CaHfIr2Al in I-4m2; WC; ΔE<sub>f</sub> -0.7 eV per atom
AgSnSb in #216; PET-OMAD-S (machine-learned potential); ΔE<sub>f</sub> 0.1 eV per atom
RbKPdBr<sub>3</sub>Cl in #6; DFT-PBEsol; ΔE<sub>f</sub> -1.3 eV per atom
CaMoO<sub>4</sub> in #63; BEEF-vdW (remark: doubtful: it includes the strain energy of another functional's geometry); ΔE<sub>f</sub> -2.6 eV per atom [observed: CaMoO4 (I41/a): formation enthalpy -1541.4 kJ/mol (single crystal, 298 K)]